LaAuSO2 [P21] was studied in r2SCAN, where its theoretical E_g^dir equals 1.624 eV.